Computed values

Experiment gives CdSe (wurtzite, P63mc) an electron affinity of 4.95 eV (300 K). The (10-10) surface of wurtzite CdSe (P63mc) (14.9 Å film) was studied in PBEsol+D3(BJ), where its EA equals 4.7 eV.
The (110) surface plane of zinc-blende SiGe (F-43m, cubic) (H-terminated 9.8 Å slab) was studied in LAK, where its EA equals 3.1 eV.
A (110) film of magnesia (MgO) (with a thickness of about 7 Å) was studied in TPSS, where its EA equals 2.4 eV.
Within GGA-PBE, the (100) surface plane of HZO (HfZrO4) (Pmmn, orthorhombic) (d_slab = 7.1 Å) is found to have an EA of 2.4 eV.
The (100) surface plane of Cd2Hg3Se2Te3 (Imm2, orthorhombic) (d_slab = 4.5 Å) was studied in GGA-PBE, where its EA equals 3.5 eV.
The (100) surface of LiSiNO (Pca21) (7.9 Å film) was studied in GGA-PBEsol, where its EA equals 2.6 eV.
The (010) surface plane of orthorhombic magnesium germanium nitride (Pna21, orthorhombic) (d_slab = 16.6 Å) was studied in GGA-PBE, where its EA equals 3.2 eV.
The (010) surface of VNbO4 (P21/c) (4.7 Å film) was studied in GGA-PBE, where its EA equals 4.9 eV.
In the lab, InN (P63mc) shows an electron affinity of 5.8 eV. The (11-20) surface plane of wurtzite indium(III) nitride (d_slab = 3.6 Å) was studied in GGA-PBEsol, where its EA equals 4.4 eV.
Within r²SCAN, the (110) surface plane of YSc2In2N5 (C2/m, monoclinic) (d_slab = 9.4 Å) is found to have an EA of 3.2 eV.
A sheet of MnSb2F12 (P-1) (1 layer) was studied in r²SCAN+rVV10, where its EA equals 5.6 eV.
Within HSE06@PBE, a sheet of AlBr3 (C2/m) (1 layer) is found to have an EA of 2.6 eV.
Within PBE0@PBE, the (010) surface of cotunnite-type CaH2 (Pnma) (3.5 Å film) is found to have an EA of 0.8 eV.
The (100) surface of Y2ScInN4 (I4/mmm) (11.9 Å film) was studied in DFT-LDA, where its EA equals 3.3 eV.
A sheet of ZrTiSnSe6 (Cm, monoclinic) (2L) was studied in PBE+D3(BJ), where its EA equals 5.5 eV.
Within rSCAN, the (110) surface of LiH (Fm-3m) (12.6 Å film) is found to have an EA of 1.1 eV.
Within HSE, the (010) surface plane of Al4P2AsSb (Cm, monoclinic) (d_slab = 8.1 Å) is found to have an EA of 4.0 eV.
A sheet of 10H-lead(II) iodide (3L) was studied in rev-vdW-DF2, where its EA equals 4.1 eV.
Experiment gives BaSe (cubic, Fm-3m) an electron affinity of 0.95 eV (298 K). Within r²SCAN, the (110) surface plane of rock-salt barium selenide (Fm-3m, cubic) (d_slab = 14.1 Å) is found to have an EA of 2.0 eV.
A sheet of beta-MgCl2 (P-3m1) (3 layers) was studied in rVV10, where its EA equals 2.6 eV.
Within GGA-PBE, the (010) surface of Al2InGa2P3As2 (Cm) (6.0 Å film) is found to have an EA of 4.8 eV.
The (11-20) surface plane of MgZnSe2 (R3m, rhombohedral) (d_slab = 6.2 Å) was studied in PBE+D3, where its EA equals 3.3 eV.
The (100) surface plane of GeSi5 (Imm2, orthorhombic) (H-terminated 7.8 Å slab) was studied in r²SCAN, where its EA equals 3.4 eV.
The (11-20) surface of GeSiCSn (P3m1) (7.4 Å film) was studied in GGA-PBEsol, where its EA equals 4.3 eV.
Within GGA-PBEsol, the (001) surface plane of B1 cesium chloride (d_slab = 6.9 Å) is found to have an EA of 1.1 eV.
In the lab, HfO2 (phase not stated) shows an electron affinity of 2.5 eV. The (100) surface plane of hafnia (HfO2) (C2/m, monoclinic) (d_slab = 18.9 Å) was studied in r²SCAN, where its EA equals 1.9 eV.
In the lab, Al2O3 (amorphous) shows an electron affinity of 3 eV. Within GGA-PBE, the (001) surface of θ-Al2O3 (C2/m) (16.5 Å film) is found to have an EA of 3.8 eV.
Within GGA-PBE, the (11-20) surface plane of Na2HCl (R-3m, rhombohedral) (d_slab = 3.7 Å) is found to have an EA of 1.4 eV.
The (11-20) surface plane of CuPt-ordered Ga2PAs (d_slab = 5.9 Å) was studied in r²SCAN, where its EA equals 4.9 eV.
Within GGA-PBE, the (11-20) surface of PbSnSeTe (R3m) (4.4 Å film) is found to have an EA of 3.5 eV.
Within LAK, the (001) surface plane of BaSeS3 (P21/m, monoclinic) (d_slab = 13.6 Å) is found to have an EA of 3.7 eV.
The (110) surface plane of B1 lithium chloride (d_slab = 19.7 Å) was studied in r²SCAN, where its EA equals 1.1 eV.